mTASK gives MgZrCoIn (F-43m) a calculated smallest direct gap of 1.408 eV.

MS2 gives ordered Sn0.5Ge0.5 (P6_3/mmc) (remark: doubtful: it includes the strain energy of another functional's geometry) an energy relative to the Amm2 structure of 40.94 meV/atom.

PBEsol+SOC predicts that zinc-blende MnTe ((111) biaxial strain, ε = -1.5%) has a calculated band gap of 0.0 eV. Experiment gives MnTe (zincblende, F-43m) a band gap of 3.2 eV (film, s-p bandgap, MBE epilayer, optical reflectance).

DFT (r2SCAN) gives Pt4CoAl5 (P4/mmm) (+4.5% shear strain between [001] and [100]) a magnetic moment of 0.1 μB/atom.